formula  symmetry  system  functional  remark  result
wurtzite CdS  P63mc  Ru on Cd's site  r2SCAN+rVV10 with HSE06 band edges  -  highest stable charge 2 e
wurtzite GaN  -  Ru in an interstitial position (Ru_i)  DD-RSH-CAM  a lower state may be missing; this method missed its lab check  highest stable charge 3 e
ZB InAs  -  Bi on the In site (Bi_In)  DD-RSH-CAM  a charge may not be stable; a lower state may be missing; a further charge may be stable; this method missed its lab check  highest stable charge 2 e
zinc-blende InP  F-43m  Sr on In's site  r2SCAN+rVV10 with HSE06 band edges  this method missed its lab check  highest stable charge 1 e; lowest stable charge -1 e
GaAl7N8  Cm  Ni on the Al site (Ni_Al), alloy with ordered site occupancy, 2a crystallographic site with 4 adjacent nitrogen atoms, 1.90 Å away on average  r2SCAN with HSE06 band edges  a charge may not be stable; this method missed its lab check  highest stable charge 2 e
wurtzite BeO  P63mc  Cu in an interstitial position (Cu_i)  HSE06 hybrid DFT  a lower state may be missing; the carriers may be the host's own; a charge may not be stable; a further charge may be stable; this method missed its lab check  highest stable charge 3 e
alpha-GeTe  -  Li in an interstitial position (Li_i)  HSE06 hybrid DFT  a lower state may be missing; this method missed its lab check  highest stable charge 1 e; lowest stable charge 0.00 e
α-Si3N4  P31c  O on the N site (O_N), 6c site, 3-fold coordinated by silicon, average site–Si distance 1.73 Å  HSE06 hybrid DFT  this method missed its lab check  highest stable charge 1 e; lowest stable charge -1 e
2H-WSe2  -  B on the Se site (B_Se)  HSE06 hybrid DFT  -  highest stable charge 0.00 e; lowest stable charge -1 e
zinc-blende GaAs  F-43m  interstitial Pt  HSE06 hybrid DFT  a lower state may be missing; a charge may not be stable; a further charge may be stable; this method missed its lab check  highest stable charge 2 e; lowest stable charge 0.00 e
HfZrO4  Cmmm  H in an interstitial position (H_i)  r2SCAN with HSE06 band edges  a lower state may be missing; the carriers may be the host's own; a further charge may be stable  highest stable charge 1 e; lowest stable charge -1 e
molybdenite (MoS2)  P63/mmc  Zn on the Mo site (Zn_Mo)  DD-RSH-CAM  a further charge may be stable  highest stable charge 0.00 e; lowest stable charge -2 e
2H-MoTe2  P63/mmc  Ta on the Mo site (Ta_Mo)  DD-RSH-CAM  this method missed its lab check  highest stable charge 0.00 e; lowest stable charge -1 e
quartz (SiO2)  P3221  H in an interstitial position (H_i)  DD-RSH-CAM  this method missed its lab check  highest stable charge 1 e; lowest stable charge -1 e
C-type Sc2O3  -  Mg on the Sc site (Mg_Sc), Wyckoff 24d, CN = 6 (O), d_avg = 2.12 Å  HSE06 hybrid DFT  a charge may not be stable; not checked against measurements  highest stable charge 3 e
sapphire (Al2O3)  -  Co on the Al site (Co_Al)  DD-RSH-CAM  the carriers may be the host's own; a charge may not be stable; a further charge may be stable; this method missed its lab check  highest stable charge 4 e
AlSb  F-43m  B in an interstitial position (B_i)  HSE06 hybrid DFT  a lower state may be missing; the guest may have taken a host atom's site; a further charge may be stable; this method missed its lab check  highest stable charge 1 e
α-As2Te3  C2/m  Sn on As's site, on the 4i site with 6 Te neighbours at a mean 2.87 Å  HSE06 hybrid DFT  this method missed its lab check  highest stable charge 1 e; lowest stable charge -1 e
HfSiO4  I41/amd  B on Hf's site  r2SCAN with HSE06 band edges  a further charge may be stable; this method missed its lab check  highest stable charge 3 e; lowest stable charge -1 e
tetragonal ZrO2  -  K in an interstitial position (K_i)  HSE06 hybrid DFT  a lower state may be missing; the carriers may be the host's own; a further charge may be stable; this method missed its lab check  highest stable charge 1 e; lowest stable charge 0.00 e
zinc-blende AlAs  F-43m  interstitial Ti  r2SCAN with HSE06 band edges  a lower state may be missing; a further charge may be stable  highest stable charge 2 e; lowest stable charge 0.00 e
2H-WS2  P63/mmc  interstitial H  HSE06 hybrid DFT  not checked against measurements  highest stable charge 1 e; lowest stable charge -1 e
InAl7N8  Cm  Ru on the In site (Ru_In), alloy with an ordered atomic arrangement  DD-RSH-CAM  -  highest stable charge 3 e; lowest stable charge -2 e
Aurivillius-phase SrBi2Ta2O9  Cmc21  Hf on Bi's site  r2SCAN with HSE06 band edges  a further charge may be stable; this method missed its lab check  highest stable charge 1 e; lowest stable charge 0.00 e